Simulation summary

Si(100)-(2×1) surface with every surface dimer terminated by one H per atom, etch step H2O2(g) → H2O (near the surface, with no covalent bond to it) + O (on the site's own Si and its neighbour Si), with the surface's Si-Si (the named bond) parted (the first reaction of H2O2 near the Si-Si dimer bond of (*Ge)(*Si)(*SiH)SiH; Ge in place of one of the site's Si neighbours), 1.18 nm² cell
functional: r2SCAN+rVV10
zero-point correction to the activation barrier from the adsorbed state: -0.05 eV
ΔZPE‡ (separated reactants → TS): -0.02 eV
ΔZPE of adsorption before reaction: 0.03 eV
zero-point contribution to the reaction energy, referenced to the separated reactants and taken to the product: 0.05 eV

α-cristobalite SiO2(101) with 4.9 single silanols per nm², etch step (*O)3SiF + HCOOH(g) → (*O)2SiF(OCHO) + *OH (HCOOH breaking the Si-O back bond), 1.63 nm² cell
functional: r2SCAN+rVV10
ZPE correction to the activation energy from the adsorbed state: -0.04 eV
zero-point correction to the barrier measured from the separated reactants: 0.01 eV
ΔZPE for reactant adsorption: 0.05 eV
vibrational zero-point correction to the product energy with respect to the infinitely separated reactants: 0.03 eV

Si0.5Ge0.5(100)-2×1 capped with one F per dimer atom, etch step (*Ge)(*GeF)(*Si)SiF + HF(g) → (*Ge)(*Si)SiF2 + *GeHF (HF breaking the Si-Ge dimer bond), at a site where one Si atom starts bonded to F at 1.59, Si at 2.36, Ge at 2.39, Ge at 2.47 Å, 1.22 nm² cell
functional: r2SCAN+rVV10
remark: one random arrangement of the alloy
zero-point correction to the activation barrier from the adsorbed state: -0.07 eV
ΔZPE‡ (separated reactants → TS): 0.00 eV
ΔZPE of adsorption before reaction: 0.08 eV
zero-point contribution to the reaction energy, referenced to the separated reactants and taken to the product: 0.03 eV

β-Si3N4 (0001) surface with NH2 and NH densities of 6.0 and 6.0 nm⁻², respectively, reaction N-SiCl3* + NH3 → N-SiCl2(NH2)* + HCl (co-reactant's ligand exchange; following N-H* + SiCl4 → N-SiCl3* + HCl; the grafted Si is bonded to one NH of the surface), 1.50 nm² cell
functional: r2SCAN+rVV10
zero-point energy correction to the activation energy from the adsorbed state: -0.14 eV
difference in zero-point energy between the transition state and the separated reactants: 0.05 eV
zero-point correction to E_ads before reaction: 0.19 eV
change in the reaction energy on including ZPE, for separated reactants going to separated products: -0.05 eV